Calculations on the reaction Ru(EtCp)2 → C14H17Ru* + H* (by C-H scission; Ru(EtCp)2 = bis(ethylcyclopentadienyl)ruthenium) on bare Cu(110) (1.08 nm² cell) with rev-vdW-DF2//r2SCAN+rVV10 (remark: r2SCAN+rVV10 missed its lab check on barriers) yield a TS energy relative to separated reactants of 0.05 eV.

With rev-vdW-DF2//r2SCAN+rVV10, we obtain for the reaction [C2H5O]* + MoF6 → F* + [C2H5O]MoF5 at a full inhibitor layer of ethanol (bound by EtOH → C2H5O* + ½ H2; 6.7 per nm²) on W (110), bare (surface cell area 1.48 nm²) (remark: not checked against measurements; the top may be a constrained point on the way into the layer) a TS energy relative to separated reactants of 0.04 eV.

Calculations on the reaction Ru(EtCp)(NC4H4) → C11H12NRu* + H* (by C-H scission, on the surface's metal atoms; Ru(EtCp)(NC4H4) = (ethylcyclopentadienyl)(pyrrolyl)ruthenium) at a full inhibitor layer of aniline (bound by aniline → C6H6N* + ½ H2; 4.5 per nm²), less one molecule per cell, on bare TiN(100) (1.78 nm² cell) with rev-vdW-DF2//r2SCAN+rVV10 (remark: not checked against measurements) yield a TS energy relative to separated reactants of 0.63 eV, a barrier height measured from the adsorbed state of 1.16 eV and an inhibitor-induced shift in transition-state energy (inhibited minus uninhibited surface, each at its best site) of 0.91 eV.

Calculations on the reaction Si(nPr)Cl3 → Si(nPr)Cl2* + Cl* (Si(nPr)Cl3 = trichloro(propyl)silane) on a-HfO₂ with an OH site density of 6.7 sites/nm² (surface cell area 1.19 nm²) with optB88-vdW//r2SCAN+rVV10 (remark: r2SCAN+rVV10 missed its lab check on barriers; a lower path may exist; one patch of a glass that a learned potential made; other bonds change too) yield a TS energy relative to separated reactants of -0.52 eV.